DFT results

## S/Cu(111) with 9.1 S atoms nm⁻² adsorbed on the originally clean surface, 0.66 nm² slab cell
r2SCAN+rVV10 results
remark: a rebuilt layer, which a real surface needn't reach
number of broken back bonds in the cell: 18

## Si(100)(2×1)-H (one H atop each dimer atom) with 3.4 Cl per nm² substituted for H, 1.18 nm² slab cell
r2SCAN+rVV10 results
number of broken back bonds in the cell: 0.0

## initially bare amorphous HfO2, after adsorbing 10.0 HBr per nm², 1.20 nm² cell
r2SCAN+rVV10 results
remark: a rebuilt layer, which a real surface needn't reach; one patch of a glass that a learned potential made
number of broken back bonds in the cell: 11

## amorphous Al₂O₃ with 0.9 oxygen atoms per nm² of its clean surface exchanged for fluorine at 2 F per O, 1.11 nm² slab cell
r2SCAN+rVV10 results
remark: a rebuilt layer, which a real surface needn't reach; one patch of a glass that a learned potential made; the slab may be too thin
number of broken back bonds in the cell: 2

## pristine rutile TiO₂(110) after adsorption of 0.9 HF/nm², 1.15 nm² slab cell
r2SCAN+rVV10 results
remark: sensitive to the slab's thickness
number of broken back bonds in the cell: 0.0

## initially bare β-Si3N4(10-10), after replacing 2.3 N per nm² by 3 Cl each, 1.32 nm² cell
r2SCAN+rVV10 results
remark: a rebuilt layer, which a real surface needn't reach
number of broken back bonds in the cell: 3

## F/Al(100) with 25.1 F atoms nm⁻² adsorbed on the originally clean surface, 1.27 nm² slab cell
r2SCAN+rVV10 results
remark: a rebuilt layer, which a real surface needn't reach
number of broken back bonds in the cell: 60